- TiNi7 (P-6m2), neutral He interstitial, 24-atom cell: PBEsol largest shift of a host atom 0.214 Å
- AgTe6Ti3 (R-3, no. 148), (10-10)-oriented surface, film thickness 7.6 Å: r2SCAN (remark: doubtful: it includes the strain energy of another functional's geometry) surface energy 0.41 J/m²
- AsSbSc2 (P4/mmm, no. 123), (110)-oriented surface, film thickness 8.4 Å: rMS-RPBEl work function 3.92 eV
- AuGeZn (F-43m, no. 216): HSE06 density of states within about 0.4 eV of the Fermi level 0.242 states/eV per atom
- Pt2CoNi3Cu6 (Cm): MACE-MPA-0 (machine-learned potential) transverse speed of sound in a polycrystal 2.316 km/s, elastic Debye temperature 334.4 K
- Co4Ni4PdPt4 (I4/m, no. 87): optPBE-vdW (remark: doubtful: it includes the strain energy of another functional's geometry) energy of mixing from Co4Pt5Ni4 and Co4Pd5Ni4 in the I4/m structure -14.64 meV/atom
- CaIr4Y (F-43m, no. 216), strontium replacing yttrium (Sr(Y)), 1/4 substitution: vdW-DF-cx (remark: doubtful: it includes the strain energy of another functional's geometry) substitution energy 1.64 eV
- MgGe2I6 (C2/m), sheet, 1 layer: rSCAN electron affinity 3.40 eV